WSi2 [Fm-3m] by DFT (PBE) (remark: doubtful: it includes the strain energy of another functional's geometry) -> ΔE relative to the MoSi2-type structure 864.7 meV per atom